Crystal; Symmetry; Case; Functional; Remark; Result
GaAl5N5P; Cm; neutral vacant Al site (site 2 of 5), periodic cell with 36 atoms; DD-r²SCANH; -; "computed largest gap near EF 1.537 eV; computed energy of the lowest unoccupied state relative to the highest occupied state 0.000 eV; total spin moment ms of the cell 1 μB; largest on-site spin moment 0.462 μB"
Pb2SeTe; Pmmn; (100) surface, 13.3 Å film; r2SCAN meta-GGA; -; electron affinity χ 3.80 eV
PdNb2Te5Se; Cm; -; r²SCAN+rVV10; -; "density of states within about 0.4 eV of the Fermi energy 0.271 states/eV per atom; PdNb2Se6–PdNb2Te6 mixing energy (C2/m endmembers as reference) 6.815 meV atom⁻¹"
stannite-type copper zinc germanium selenide; -; Ga at the Cu position, 1 of 8 replaced; DFT (PBEsol); -; energy of substitution 0.45 eV
ScAu2Zn2Ga intermetallic; P-3m1; -; HSE06 hybrid DFT; doubtful: it includes the strain energy of another functional's geometry; formation energy per atom -0.44 eV atom⁻¹
Ca5Pt2 intermetallic; C2/c; (001) surface plane, film thickness 7.5 Å; r2SCAN meta-GGA; -; density of states within about 0.2 eV of the Fermi energy 0.507 states/eV per atom
RhCo3; R-3m; -; MACE-MPA-0 (machine-learned potential); -; "c44 88.52 GPa; Poisson's ratio (Voigt–Reuss–Hill average) 0.281"
LiMnCl3 (lithium manganese chloride); R-3; -; DFT (PBEsol); -; "Poisson's ratio (Voigt–Reuss–Hill average) 0.309; polycrystalline P-wave velocity 4.451 km s⁻¹; transverse sound velocity vt of the polycrystalline aggregate 2.338 km s⁻¹; Debye temperature derived from elastic moduli 287.9 K"
Tl2PtCl5Br; I4mm; (100) surface plane, film thickness 10.4 Å; DFT-LDA; doubtful: it includes the strain energy of another functional's geometry; E_surf 0.17 J m⁻²
In7P5Sb2; Cm; Zn at the In position (site 6 of 7), 1 of 21 replaced; DFT-LDA; doubtful; "total spin moment ms of the cell 0.000 μB; largest on-site spin moment 0.000 μB"
TiGe3O8; P2/m; neutral interstitial O, vs. pure elements, 48 atoms/cell; r²SCAN+D3(BJ); -; defect formation energy 2.74 eV
cubic cesium manganese chloride; -; Sr at the Mn position, 1 of 8 replaced; r2SCAN meta-GGA; -; "computed largest gap near EF 3.563 eV; computed energy of the lowest unoccupied state relative to the highest occupied state 3.563 eV"
L12 Ni3Sn; -; Ti at the Sn position, doped with 25% titanium; r²SCAN+rVV10; -; density of states within about 0.4 eV of the Fermi energy 0.699 states/eV per atom
Zr2Hf4SeS; Amm2; -; r²SCAN+SOC; -; "density of states within about 0.4 eV of the Fermi energy 0.572 states/eV per atom; ZrHf2S–ZrHf2Se mixing energy (Cmcm endmembers as reference) 2.934 meV atom⁻¹"
K2MgZrSeS3; Pm; -; DFT (PBEsol); doubtful; hole conductivity effective mass (directional harmonic mean) 0.685 mₑ
MgScIr2Ga2 intermetallic; P-3m1; (11-20) surface plane, film thickness 4.3 Å; HSE12; -; computed energy gap 0.00 eV
Mg2Cd3STe4; Cm; Sb at the Mg position, 1 of 6 replaced; r2SCAN meta-GGA; -; "total spin moment ms of the cell 0.997 μB; largest on-site spin moment 0.297 μB"
Pt3Bi4Te2 (platinum bismuth telluride); P31m; -; DFT (PBEsol); -; density of states within about 0.4 eV of the Fermi energy 0.453 states/eV per atom
Y9ZrIn6 intermetallic; P1; widely separated impurity pair; r2SCAN meta-GGA; -; "density of states within about 0.4 eV of the Fermi energy 0.850 states/eV per atom; pair binding energy (negative = bound) 0.655 eV"
Sr3Pd6Bi2Sb (strontium palladium bismuth antimonide); P-3m1; neutral vacant Pd site, vs. pure elements, 36 atoms/cell; HSE06 hybrid DFT; doubtful: it includes the strain energy of another functional's geometry; defect formation energy 1.09 eV
Co3Zn intermetallic; R-3m; (10-10) surface plane, film thickness 4.3 Å; DFT (PBEsol); -; magnetization M 1.21 μ_B/atom
Zr3MoC2N2; P1; neutral N vacancy (next to 2 Mo and 4 Zr), 32-atom cell, from the pure elements; r2SCAN meta-GGA; -; defect formation energy 2.08 eV
Zr3Ir2RhGa3 intermetallic; P-62m; (10-10) surface plane, film thickness 18.6 Å; r2SCAN meta-GGA; -; E_surf 2.20 J m⁻²
Sr2AgCu3As4 (strontium silver copper arsenide); C222; Li at the Cu position (4-fold site), 1 of 9 replaced; HSE06 hybrid DFT; -; energy of substitution -1.03 eV
Cu2HgSiS4; Pmn21; Tl substituting for Hg, 1 in 4; DFT (PBEsol); doubtful; "total spin moment ms of the cell 0.329 μB; largest on-site spin moment 0.049 μB"
NbVN2 (niobium vanadium nitride); Imm2; -; MACE-MPA-0 (machine-learned potential); -; average volume per atom 10.0 Å³/atom
WMo2Cr intermetallic; F-43m; (110) surface plane, film thickness 8.7 Å; MACE-MPA-0 (machine-learned potential); -; E_surf 2.85 J m⁻²
YIrPtSi2 (yttrium iridium platinum silicide); P4/nmm; (100) surface plane, film thickness 10.2 Å; HSE06 hybrid DFT; doubtful: it includes the strain energy of another functional's geometry; E_surf 1.89 J m⁻²
Y2CuSe (yttrium copper selenide); Cmcm; (100) surface plane, film thickness 3.9 Å; r²SCAN+D3(BJ); -; E_surf 1.40 J m⁻²
Nb3TeCl7; P-3m1; sheet, 2 layers; r²SCAN+rVV10; -; hole conductivity effective mass (directional harmonic mean) 2.777 mₑ
Ba2CuO3 (barium copper oxide); Immm; (100) surface plane, film thickness 5.6 Å; DFT (PBEsol); doubtful; density of states within about 0.2 eV of the Fermi energy 0.400 states/eV per atom
Cd2Al8Sb2AsP5Se2; Pm; -; r2SCAN meta-GGA; -; formation energy per atom -0.59 eV atom⁻¹